Computed values

Formula	System	Functional	Remark	Result
the reaction Ru(EtCp)(dmpd)* → Ru(CH3C(CH)CHC(CH2)CH3)(EtCp)* + H* on Ru(0001) precovered with 5.0 O per nm²	1.59 nm² cell, dmpd: 2,4-dimethylpentadienyl	harmonic transition-state theory on r2SCAN+rVV10//rev-vdW-DF2	the same calculation in rev-vdW-DF2 missed its lab check on clean surfaces' barriers; may be too fast, as any rise to the separated fragments isn't counted	decadic logarithm of the forward rate coefficient in s⁻¹ at 200 °C 9.5; decadic logarithm of the forward rate coefficient in s⁻¹ at 300 °C 10.1; decadic logarithm of the forward rate coefficient in s⁻¹ at 400 °C 10.5
CH3C(ads) → CH2C(ads) + H(ads) on Si-terminated NbSi2(10-12)	-	harmonic transition-state theory on RPBE//rev-vdW-DF2	the barrier may be too low, as DFT didn't follow the whole path	decadic logarithm of the forward rate coefficient in s⁻¹ at 200 °C 3.5; decadic logarithm of the forward rate coefficient in s⁻¹ at 300 °C 5.1; decadic logarithm of the forward rate coefficient in s⁻¹ at 400 °C 6.3; log10(k_rev/s⁻¹) at 300 °C, per site at unit coverages 6.6
the reaction ScHI2* + H* → ScI2* + H2* on Al/Sc-terminated Al3Sc(111)	-	harmonic transition-state theory on optB88-vdW//rev-vdW-DF2	the same calculation in rev-vdW-DF2 missed its lab check on barriers; the saddle is only one stage's, and another may be higher; DFT didn't follow the whole path	lg(kf/s⁻¹) at 200 °C, site-normalised, unit coverages 4.5; lg(kf/s⁻¹) at 300 °C, site-normalised, unit coverages 6.1; lg(kf/s⁻¹) at 400 °C, site-normalised, unit coverages 7.2; log10(k_rev/s⁻¹) at 300 °C, per site at unit coverages 10.5
reaction Ti(C2H5)CpCl2* → TiCpCl2* + C2H5* on Al-terminated Al3Ti(110)	-	harmonic transition-state theory on rev-vdW-DF2	this method missed its lab check on barriers; a bond is so stretched that an adsorbate may be little more than its pieces; the barrier may be far too high, as the path may not begin at the reactant's lowest pose	decadic logarithm of the forward rate coefficient in s⁻¹ at 200 °C 2.2; decadic logarithm of the forward rate coefficient in s⁻¹ at 300 °C 4.1; decadic logarithm of the forward rate coefficient in s⁻¹ at 400 °C 5.4
the reaction SiHI* → SiI* + H* on Si-terminated PtSi(011) (axes b < a < c)	-	harmonic transition-state theory on r2SCAN+rVV10//rev-vdW-DF2	the same calculation in rev-vdW-DF2 missed its lab check on barriers	decadic logarithm of the forward rate coefficient in s⁻¹ at 200 °C 9.2; decadic logarithm of the forward rate coefficient in s⁻¹ at 300 °C 9.9; decadic logarithm of the forward rate coefficient in s⁻¹ at 400 °C 10.4; log10(k_rev/s⁻¹) at 300 °C, per site at unit coverages 4.7
CH3CH* dissociation to CH2CH* and H* on the Mo/N termination of β-Mo2N(001)	-	harmonic transition-state theory on optB88-vdW//rev-vdW-DF2	the same calculation in rev-vdW-DF2 missed its lab check on barriers	decadic logarithm of the forward rate coefficient in s⁻¹ at 200 °C 9.1; decadic logarithm of the forward rate coefficient in s⁻¹ at 300 °C 9.8; decadic logarithm of the forward rate coefficient in s⁻¹ at 400 °C 10.2; log10(k_rev/s⁻¹) at 300 °C, per site at unit coverages 6.5
the reaction TiCpCl3* → Ti(cyclo[CCHCHCHCH])Cl3* + H* on Al-terminated γ-TiAl(110)	-	harmonic transition-state theory on RPBE//rev-vdW-DF2	may include the slab's own magnetism	decadic logarithm of the forward rate coefficient in s⁻¹ at 200 °C -4.1; decadic logarithm of the forward rate coefficient in s⁻¹ at 300 °C -1.3; decadic logarithm of the forward rate coefficient in s⁻¹ at 400 °C 0.8; log10(k_rev/s⁻¹) at 300 °C, per site at unit coverages -0.9; log10 of the reaction probability per incident gas molecule at 300 °C -16.6
bond scission of adsorbed IrO(CH2CHCHCH2) that gives Ir(CH2CHCHCH2)* and O* on iridium (111)	-	harmonic transition-state theory on rev-vdW-DF2	this method missed its lab check on barriers	decadic logarithm of the forward rate coefficient in s⁻¹ at 200 °C 8.1; decadic logarithm of the forward rate coefficient in s⁻¹ at 300 °C 9.0; decadic logarithm of the forward rate coefficient in s⁻¹ at 400 °C 9.7; log10(k_rev/s⁻¹) at 300 °C, per site at unit coverages 8.3